First-principles data

formula & symmetry & case & method & remark & result \\
\hline
orthorhombic Pd3Ag2Sn (010) surface & Cmmm & t_film = 12.3 Å & DFT (r2SCAN) & - & surface energy 1.24 J/m² \\
tetragonal Ir4Rh5 & I4/mmm & Rh_{Ir}⁰ defect, in the rhodium-rich limit, using a cell of 27 atoms & hybrid DFT (HSE06) & doubtful: it includes the strain energy of another functional's geometry & formation energy -0.03 eV \\